Simulation summary

Within rVV10, trigonal ZrPt2Se3Te3 (P3m1, No. 156) is found to have a volume per atom of 25.5 Å3/atom.
monoclinic KAuCdS2 (P2/c, No. 13) was studied in PET-OMat-S+D3(BJ) (machine-learned potential), where its volume per atom equals 25.3 Å3/atom.